trigonal Cs<sub>3</sub>F<sub>2</sub>Cl (space group P-3m1, #164), (10-10) surface plane, 15.2-Å-thick slab
functional: HSE
ionisation energy: 6.4 eV

rhombohedral MgBiO<sub>3</sub> (space group R-3, #148), (11-20) surface plane, 5.6-Å-thick slab
functional: HISS+SOC
ionisation energy: 8.0 eV

monoclinic NiC<sub>4</sub>N<sub>2</sub>H<sub>8</sub>O<sub>4</sub> (space group C2/m, #12), freestanding sheet, number of layers: 1
functional: rVV10
ionisation energy: 5.1 eV

rhombohedral Cs<sub>2</sub>K<sub>2</sub>HgSb<sub>2</sub> (space group R-3m, #166), (11-20) surface plane, 9.1-Å-thick slab
functional: GGA-PBEsol
ionisation energy: 2.9 eV

BaHgAsF (space group P4/nmm), (100) surface, 8.9 Å film
functional: HSE
ionisation energy: 3.7 eV

monoclinic Ag<sub>2</sub>CdGeSe<sub>3</sub>Te (space group Cm, #8), (0 1 0) surface plane, 4.2-Å-thick slab
functional: HISS
ionisation energy: 6.5 eV

YHBrI, neutral H vacancy in a sheet, 36 atoms per supercell
functional: HISS
remark: doubtful
ionisation energy: 4.5 eV

tetragonal Tl<sub>2</sub>ZnF<sub>4</sub> (space group I4/mmm, #139), (0 0 1) surface plane, 6.9-Å-thick slab
functional: DFT-LDA
ionisation energy: 6.3 eV

rhombohedral Sc<sub>2</sub>Te<sub>3</sub> (space group R-3, #148), (11-20) surface plane, 3.5-Å-thick slab
functional: r²SCAN
ionisation energy: 5.3 eV

Sc6PtSe5 (space group C2/m), (010) surface, 11.5 Å film
functional: HSE
ionisation energy: 3.1 eV

orthorhombic Mg<sub>2</sub>CdZn<sub>2</sub>Se<sub>5</sub> (space group Imm2, #44), (1 0 0) surface plane, 8.2-Å-thick slab
functional: DFT-LDA
ionisation energy: 6.1 eV

double perovskite Ca<sub>2</sub>MgWO<sub>6</sub>, (0 1 0) surface plane, 11.1-Å-thick slab
functional: HISS+SOC
ionisation energy: 7.1 eV

orthorhombic K<sub>2</sub>PtSb<sub>2</sub> (space group Cmcm, #63), (0 1 0) surface plane, 14.5-Å-thick slab
functional: GGA-PBEsol
ionisation energy: 2.3 eV

RbNdS2 (space group R-3m), (11-20) surface, 4.1 Å film
functional: PBEsol+SOC
ionisation energy: 3.9 eV

monoclinic Na<sub>2</sub>Li<sub>2</sub>NpO<sub>5</sub> (space group Cm, #8), (0 1 0) surface plane, 6.7-Å-thick slab
functional: GGA-PBEsol
ionisation energy: 2.7 eV

orthorhombic ordered Hf<sub>0.5</sub>Ti<sub>0.5</sub>Te<sub>2</sub> (space group Imma, #74), (1 1 0) surface plane, 11.0-Å-thick slab
functional: HSE
ionisation energy: 5.4 eV